compound & case & functional & remark & formation enthalpy [eV] \\
\hline
cubic double perovskite barium magnesium tungstate & neutral native Mg interstitial, 30-atom supercell, referenced to the pure elements & PBEsol & doubtful & 4.00 \\